Simulation summary

1. Ru2Si in P-62m, on the lattice of Pd2Si: r²SCAN calculated energy band gap 0.00 eV
2. BaCu2Ni in R3m: HSEsol calculated energy band gap 0.00 eV
3. Cu5ZnSe in P4/mmm, on the lattice of Ni5ZnSe: HSE06 calculated energy band gap 0.00 eV
4. In2Al3Sb5 in I-4m2, at 1 GPa: HSE06 calculated energy band gap 1.51 eV